According to ωB97X-D3(BJ), the gas-phase oxidative addition NbCp(CO)3 + SiH2Cl2 → NbH(SiHCl2)Cp(CO)3 has a Hirshfeld charge on the Nb in the product of 0.30 e.